## Pb2MgSe3 (No. 71), +2% (001) biaxial strain
HSE06 hybrid DFT results
CBM effective mass: 0.20 mₑ

## LaSH (No. 187), pressurized to 3 GPa
HSE06 hybrid DFT results
CBM effective mass: 0.33 mₑ

## ordered Sr0.5Ca0.5PbSe2 (No. 74)
r2SCAN meta-GGA results
remark: doubtful
CBM effective mass: 0.28 mₑ

## ordered CsHgBrI1.5Cl0.5 (No. 6), +0.8% uniaxial deformation along [001]
SOGGA results
remark: doubtful: the result may have an error that comes from the set-up or the analysis
CBM effective mass: 0.50 mₑ

## Na2TlInCl4 (No. 74)
r2SCAN meta-GGA results
CBM effective mass: 0.55 mₑ

## BaCaZnSe3 (Cm)
DFT (PBEsol) results
remark: doubtful
CBM effective mass: 0.22 mₑ

## Cu3AuS2 (No. 155), uniaxially strained by +4.5% along [0001], zero transverse strain
DFT (PBEsol) results
CBM effective mass: 0.56 mₑ

## Rb2SrSn2S4 (C2/m), +2% biaxial strain in the (001) plane
WC results
CBM effective mass: 0.43 mₑ

## cooperite (PtS)
r2SCAN meta-GGA results
CBM effective mass: 1.06 mₑ

## Ga4Al3InAs6Sb2 (Cm), -1.2% uniaxial strain along [100]
HSE06 hybrid DFT results
CBM effective mass: 0.10 mₑ

## C24H15NF6O8S8 (P-1)
DFT-LDA results
remark: doubtful: the gap is so narrow that the bands may be inverted
CBM effective mass: 2.97 mₑ

## C2H8N4O3 (No. 14)
vdW-DF-C09 results
CBM effective mass: 3.28 mₑ

## C6H8N2O2 (No. 14), pressurized to 8 GPa
rVV10 results
CBM effective mass: 2.10 mₑ

## Mg2HgCdSe4 (P3)
DFT (PBEsol) results
CBM effective mass: 0.08 mₑ

## C20H17N3O3 (P1), at 4 GPa
MGGAC results
remark: doubtful
CBM effective mass: 4.49 mₑ

## alpha-UH2O4, +1% (100) biaxial strain
DFT (PBEsol) results
remark: doubtful
CBM effective mass: 3.85 mₑ

## Al2GeSe (I-42d), -2.4% biaxial strain in the (001) plane, other dimensions held
HSE06 hybrid DFT results
CBM effective mass: 0.32 mₑ

## GeH3Cl (No. 36), -2% (001) biaxial strain
rVV10 results
CBM effective mass: 0.49 mₑ

## Ga2BN3 (No. 44), pressurized to 5 GPa
GAM results
CBM effective mass: 0.28 mₑ

## ordered GaP0.4As0.2Sb0.4 (No. 44)
HLE17 results
CBM effective mass: 0.04 mₑ

## Mg5CdS2Se4 (P1)
DFT-LDA results
CBM effective mass: 0.19 mₑ

## C4H12F4O2Te2Pb2 (No. 2), pressurized to 4.5 GPa
r2SCAN+rVV10 results
CBM effective mass: 0.75 mₑ

## Na2PtS2 (Immm)
HSE06 hybrid DFT results
remark: doubtful
CBM effective mass: 0.41 mₑ

## MnGeF6 (No. 2)
HSEsol results
CBM effective mass: 0.57 mₑ

## OsTlBr6 (No. 166), -0.75% uniaxial deformation along [11-20]
DFT (PBEsol) results
remark: doubtful
CBM effective mass: 1.03 mₑ

## ordered PbCdS0.5Se1.5 (No. 8), pressurized to 1.5 GPa
GLLB-SC results
remark: doubtful
CBM effective mass: 0.22 mₑ

## CsInZnF6 (No. 149)
r2SCAN meta-GGA results
CBM effective mass: 0.61 mₑ

## CsSrCO3F (P-6m2), -3% biaxial strain in the (11-20) plane
HSE06 hybrid DFT results
CBM effective mass: 0.52 mₑ

## CuAlC4N4 (No. 215)
HSE06 hybrid DFT results
CBM effective mass: 2.53 mₑ

## YVO4 (No. 141), -2% (100) biaxial strain
DFT (PBEsol) results
CBM effective mass: 1.07 mₑ

## O (Cmme)
PBEsol+D3 results
CBM effective mass: 0.82 mₑ

## C10H12As2O4 (No. 2)
TASK results
CBM effective mass: 1.83 mₑ